Formula	Symmetry	System	Functional	Surface energy [J/m2]
Zr₃Ir	No. 121	(211) face	r²SCAN	1.86
MgZnTe2	I-42d	(103) surface	r2SCAN+rVV10	0.57
CdVO₃	No. 62	(211) face	r2SCAN+rVV10	1.09
SrCu3Ru4O12	Im-3	(211) surface	r²SCAN	1.53
perovskite SrIrO₃	-	(011) face	r²SCAN	1.19
Ag₃Mg₂SbO₆	No. 167	(112̄0) face	r²SCAN	1.06
NbMo₃	No. 71	(114) face	r²SCAN	3.15
Y₄C₅	No. 55	(201) face	r²SCAN	1.04